{"formula": "ordered NbMo2.5W0.5", "sg": "Immm", "xc": "r²SCAN", "D_calc [g/cc]": 10.89, "average nearest-neighbour interatomic distance [angstrom]": 2.743, "lattice parameter a [angstrom]": 3.186, "lattice parameter b [angstrom]": 4.499, "unit-cell edge length c [angstrom]": 18.07, "average distance d_avg from Mo to the 8 nearest atoms [angstrom]": 2.757}